Computed values

m-hafnium(IV) oxide, point defect As_O, 3-coordinate O site, mean O–Hf bond length 2.08 Å, spin-only moments 0 μB (charge +1) and 1 μB (charge 0) by r2SCAN (remark: it has rearranged away from the named sites; one charge is never the lowest (negative U)) → mass-weighted displacement ΔQ between the charge states (+1/0) 5.27 amu^½ Å, largest displacement of an atom between the charge states (+1/0) 0.48 Å
4H-carborundum, (Mg_Si + Va_C) complex, hexagonal (h) C site and quasicubic (k) Si site, spin moment 1 μB (q = -1) and 0 μB (q = -2), metastable at q = -1 by r2SCAN → mass-weighted displacement ΔQ between the charge states (-1/-2) 1.27 amu^½ Å, largest displacement of an atom between the charge states (-1/-2) 0.14 Å
β-Si3N4 in P63/m, interstitial N, net spin 1 μB at charge -2 and 0 μB at charge -3, in a metastable form at charge -2 by HSE06 (remark: one charge is never the lowest (negative U); an unsure charge correction) → mass-weighted displacement ΔQ between the charge states (-2/-3) 1.47 amu^½ Å, largest displacement of an atom between the charge states (-2/-3) 0.12 Å
diamond cubic elemental silicon in Fd-3m, point defect In_Si, N↑ − N↓ equivalent to 1 μB at q = 0 and 0 μB at q = -1 by HSE06 (remark: depends on the cell's size) → mass-weighted displacement ΔQ between the charge states (0/-1) 0.72 amu^½ Å, largest displacement of an atom between the charge states (0/-1) 0.04 Å
α-quartz silicon(IV) oxide in P3_221, point defect Pd_Si, total magnetization (μB): 2 for q = 0, 1 for q = -1, metastable minimum for q = 0 by r2SCAN (remark: a lower state was found) → mass-weighted displacement ΔQ between the charge states (0/-1) 4.31 amu^½ Å, largest displacement of an atom between the charge states (0/-1) 0.34 Å